DFT results

monoclinic InGaAlAs3 (No. 9), on the lattice of InGaAlP3 by r2SCAN → average nearest-neighbor distance 2.395 Å, ⟨dNN⟩ (As site, 4-fold coordination) 2.431 Å